DFT results

Q: What does HSE06 give for the (100) Ni<sub>5</sub>Ge surface (space group C2/m, monoclinic) (11.0 Å film)?
A: The calculated electronic band gap is 0.00 eV.

Task: estimate the HSE06 result for BaAu<sub>2</sub>InSn (space group P4/nmm, tetragonal).
Answer: calculated electronic band gap 0.00 eV